First-principles data

Mn₂FePtNi₁₂ (#47), -2% biaxial strain in the (010) plane / MACE-MPA-0 (machine-learned potential) / energy relative to the unstrained cell 8.104 meV/atom / mean in-plane stress, positive in tension -5.892 GPa
GaAlAsSb (R3m), +1.6% biaxial strain in the (0001) plane / PET-OMat-S (machine-learned potential) / energy relative to the unstrained cell 4.560 meV/atom / mean in-plane stress, positive in tension 1.673 GPa
ZnTe (F-43m), +1% biaxial strain in the (111) plane / PET-OMat-S+D3(BJ) (machine-learned potential) / energy relative to the unstrained cell 1.520 meV/atom / mean in-plane stress, positive in tension 0.875 GPa
marcasite-type RuTe₂, +3.6% uniaxial strain along [100], other dimensions held / PET-MAD-S 1.6 (machine-learned potential) / energy relative to the unstrained cell 13.23 meV/atom / uniaxial stress, positive in tension 4.918 GPa
ordered GaSb₀.₇₅As₀.₂₅ (#215), -2% uniaxial strain along [001] / SevenNet-l3i5 (machine-learned potential) / energy relative to the unstrained cell 1.361 meV/atom / uniaxial stress, positive in tension -0.766 GPa
CSi7 (Amm2), +2.4% biaxial strain in the (100) plane, other dimensions held / MACE-MPA-0 (machine-learned potential) / energy relative to the unstrained cell 11.97 meV/atom / mean in-plane stress, positive in tension 4.273 GPa
Ta₂CS (#166), -3.6% biaxial strain in the (10-10) plane / PET-OMAD-S (machine-learned potential) / energy relative to the unstrained cell 35.71 meV/atom / mean in-plane stress, positive in tension -11.72 GPa
ordered Mg₀.₄Zn₀.₆O (#160), -3% uniaxial strain along [0001], other dimensions held / rigid-ion Morse (force field) / energy relative to the unstrained cell 7.451 meV/atom / uniaxial stress, positive in tension -6.729 GPa
MoSi (#198), +1.2% biaxial strain in the (110) plane / SevenNet-0 (machine-learned potential) / energy relative to the unstrained cell 2.394 meV/atom / mean in-plane stress, positive in tension 2.173 GPa
wurtzite AlAs, -1.2% uniaxial strain along [11-20] / PET-MAD-S 1.6 (machine-learned potential) / energy relative to the unstrained cell 1.105 meV/atom / uniaxial stress, positive in tension -1.319 GPa
MgCd₂SSe₂ (#44), -3.6% biaxial strain in the (001) plane / PBE / energy relative to the unstrained cell 11.14 meV/atom / mean in-plane stress, positive in tension -1.810 GPa
rhombohedral BaTiO₃, +1% uniaxial strain along [0001] / PBE / energy relative to the unstrained cell 0.663 meV/atom / uniaxial stress, positive in tension 1.831 GPa
ZrTi₂MoN₄ (#160), +3.6% biaxial strain in the (10-10) plane / PET-MAD-S 1.6 (machine-learned potential) / energy relative to the unstrained cell 30.67 meV/atom / mean in-plane stress, positive in tension 13.22 GPa
WSSe, sheet, +2% biaxial strain in its plane / PBE+SOC / energy relative to the unstrained cell 11.36 meV/atom / mean in-plane stress, positive in tension 2.924 N/m
2H-WSe₂, +3% biaxial strain in the (0001) plane, other dimensions held / PET-MAD-S 1.6+D3(BJ) (machine-learned potential) / energy relative to the unstrained cell 25.28 meV/atom / mean in-plane stress, positive in tension 6.089 GPa
MnSbO₃ (#160), -3% biaxial strain in the (0001) plane, other dimensions held / MACE-MPA-0 (machine-learned potential) / energy relative to the unstrained cell 18.34 meV/atom / mean in-plane stress, positive in tension -8.165 GPa
ordered Sn₀.₅Ge₀.₅Se₂ (#14), -0.8% uniaxial strain along [010] / PBEsol / energy relative to the unstrained cell 0.087 meV/atom / uniaxial stress, positive in tension -0.205 GPa
WMoTe4, sheet, +0.8% biaxial strain in its plane / PBE / energy relative to the unstrained cell 1.248 meV/atom / mean in-plane stress, positive in tension 0.795 N/m
HfTaNbN₃ (#44), +3.6% uniaxial strain along [001] / PET-OMat-S (machine-learned potential) / energy relative to the unstrained cell 11.36 meV/atom / uniaxial stress, positive in tension 8.816 GPa
wurtzite InP (P63mc), +4.5% uniaxial strain along [0001], other dimensions held / Vashishta (force field) / energy relative to the unstrained cell 20.94 meV/atom / uniaxial stress, positive in tension 5.526 GPa
CuSn₃O₄, 2D sheet, +6% uniaxial strain in its plane, at right angles to a shortest lattice vector / MACE-MPA-0 (machine-learned potential) / energy relative to the unstrained cell 22.57 meV/atom / uniaxial stress, positive in tension 3.167 N/m
CdPO3 (R3), +1.2% uniaxial strain along [0001] / SevenNet-l3i5 (machine-learned potential) / energy relative to the unstrained cell 0.197 meV/atom / uniaxial stress, positive in tension 0.293 GPa
HfZr₂TiO₈ (#21), -3% uniaxial strain along [100] / MACE-MPA-0 (machine-learned potential) / energy relative to the unstrained cell 5.104 meV/atom / uniaxial stress, positive in tension -3.880 GPa
InSc₂N₃ (#164), -0.8% biaxial strain in the (0001) plane / SevenNet-0 (machine-learned potential) / energy relative to the unstrained cell 1.694 meV/atom / mean in-plane stress, positive in tension -2.873 GPa
PbSi₃C₃Sn (#156), -1.6% biaxial strain in the (0001) plane / r2SCAN+rVV10 / energy relative to the unstrained cell 10.65 meV/atom / mean in-plane stress, positive in tension -7.227 GPa
Pd₂NiB₃ (#63), +2% uniaxial strain along [010] / CHGNet 0.3.0 (machine-learned potential) / energy relative to the unstrained cell 0.912 meV/atom / uniaxial stress, positive in tension 1.491 GPa
CdZnSSe (P3m1), +2% biaxial strain in the (0001) plane, other dimensions held / Stillinger-Weber (force field) / energy relative to the unstrained cell 9.483 meV/atom / mean in-plane stress, positive in tension 3.103 GPa
CdHgAsI (#160), +2.25% biaxial strain in the (11-20) plane, other dimensions held / PBE / energy relative to the unstrained cell 4.501 meV/atom / mean in-plane stress, positive in tension 0.854 GPa
EuAl2Si2 (P-3m1), +0.5% uniaxial strain along [0001] / PET-OMat-S (machine-learned potential) / energy relative to the unstrained cell 0.129 meV/atom / uniaxial stress, positive in tension 0.382 GPa
Mg₃CdZn₂O₆ (#156), +1% uniaxial strain along [11-20] / SevenNet-l3i5 (machine-learned potential) / energy relative to the unstrained cell 0.407 meV/atom / uniaxial stress, positive in tension 1.002 GPa
AlB2-type ScB₂, -0.5% uniaxial strain along [1-100] / MACE-MPA-0 (machine-learned potential) / energy relative to the unstrained cell 0.359 meV/atom / uniaxial stress, positive in tension -2.292 GPa
ordered Hf₀.₅Zr₀.₅O₂ (#4), -3.6% biaxial strain in the (001) plane / PBEsol / energy relative to the unstrained cell 40.64 meV/atom / mean in-plane stress, positive in tension -15.48 GPa